First-principles data

Cr₂InC (P6₃/mmc, hexagonal) / DFT (r2SCAN) / enthalpy of formation: 0.0 eV/atom
K3PdO2 (Pnma) / DFT (r2SCAN) / enthalpy of formation: -1.0 eV/atom